Task: estimate the PBE+U result for CuMgO2 in #166 (remark: doubtful: it includes the strain energy of another functional's geometry).
Answer: energy relative to the Pm structure 12.08 meV/atom

Task: estimate the PET-MAD-S 1.6 (machine-learned potential) result for Ge$_{2}$Si in No. 139.
Answer: energy relative to the Pm structure 614.8 meV/atom